Simulation summary

SiH2SeS [P1]
functional: hybrid DFT (HSE06)
calculated band gap: 1.6 eV

Br2Cl4Rb2U [#12]
functional: r2SCAN+U
calculated band gap: 1.9 eV

Li4Hf3S8 [R-3m]
functional: hybrid DFT (HSE06)
calculated band gap: 2.2 eV

Ir2AuIn4 [R-3m]
functional: DFT (r2SCAN)
calculated band gap: 0.0 eV

TmMoO4Cl [C2/m]
functional: hybrid DFT (HSE06)
remark: 4f levels left out
calculated band gap: 3.7 eV

EuV2O6 [C2/m]
functional: hybrid DFT (HSE06)
calculated band gap: 0.2 eV

NdSBr [P21/c]
functional: GW (G0W0@r2SCAN)
remark: 4f levels left out
calculated band gap: 4.2 eV

Mo3Nb3Ta2 [#71]
functional: DFT (r2SCAN)
calculated band gap: 0.0 eV

AsSBr [P21/c]
functional: hybrid DFT (HSE06)
calculated band gap: 2.8 eV
observed: AsSBr (phase not stated): band gap = 2.5 eV (thermal gap from conductivity, conductivity versus temperature)

F4MnNa [#14]
functional: hybrid DFT (HSE06)
calculated band gap: 3.9 eV

Al2InLa8 [#71]
functional: DFT (r2SCAN)
calculated band gap: 0.0 eV

C10H12AgN3O6 [#2]
functional: hybrid DFT (HSE06)
calculated band gap: 3.7 eV